Formula	Symmetry	Case	Theory	Result
SrHgSn	No. 186	-1% axial strain in the [0001] direction	rev-vdW-DF2	atomic volume 29.8 Å3/atom
Hf₃Sn	No. 194	-	DFT-HSE06	density of electronic states g(E) within roughly 0.2 eV on either side of the Fermi level 0.643 states/eV per atom
SrRhSi6	P4/mmm	-	MS-PBEl	enthalpy of formation -0.21 eV atom⁻¹
AgSeF₆	No. 225	with the lattice vectors of AgTeF₆	DFT-r2SCAN	density of electronic states g(E) within roughly 0.2 eV on either side of the Fermi level 0.215 states/eV per atom
MgLaCuP₂	No. 156	-	DFT-HSE06	lowest zone-center optical phonon frequency (negative if imaginary) 98.45 cm^-1
anti-CdI2-type dititanium oxide	-	+1% axial strain in the [11̄00] direction	r²SCAN+D3(BJ)-ATM	atomic volume 12.1 Å3/atom
LiICl₂	No. 194	-	GAM	lowest zone-center optical phonon frequency (negative if imaginary) -46.41 cm^-1
RbAg₂RhF₆	No. 148	biaxially strained by -0.8% in the (112̄0) plane	rVV10	computed electronic band gap 1.29 eV
Al₅AsSb₄	No. 160	-	DFT-r2SCAN	length of lattice vector a 4.303 Å; c-axis length 52.72 Å; density ρ 4.106 g/cm³; mean nearest-neighbor separation 2.608 Å; shortest As–X distance (X in the first shell) 2.469 Å; maximum distance from As to its first-shell neighbors 2.583 Å
AlBiO₄	No. 65	-	DFT-PBEsol	incompressibility 182 GPa
CsClF	I4/mmm	-	SG4	G_VRH 7.46 GPa; Hill Young's modulus EH 19.54 GPa; elastic constant C11 25.08 GPa; elastic constant C12 12.36 GPa; elastic constant C13 9.50 GPa
Y₃InS₆	No. 146	-	MACE-MPA-0 (machine-learned potential)	lowest zone-center optical phonon frequency (negative if imaginary) 72.47 cm^-1